MgIn2Sn (space group P4mm), (001) surface, ending in In over Mg
functional: DFT (r2SCAN)
work function: 4.20 eV